Computed values

compound	case	method	remark	mean O-P ICOHP (added O bonded to 1 In and 1 P, with at least one of those over 0.6 Å above it) [eV]	mean O-P bond order ICOBI (added O bonded to 1 In and 1 P, with at least one of those over 0.6 Å above it)	mean O-In ICOHP (added O bonded to 1 In and 1 P, with at least one of those over 0.6 Å above it) [eV]	mean O-In bond order ICOBI (added O bonded to 1 In and 1 P, with at least one of those over 0.6 Å above it)
initially unpassivated InP(110) with oxygen adsorbed to an areal density of 8.2 atoms/nm²	A = 1.47 nm² per surface cell	r2SCAN+rVV10	a rebuilt layer, which a real surface needn't reach; from a provisional projection	-11.43	0.96	-3.19	0.40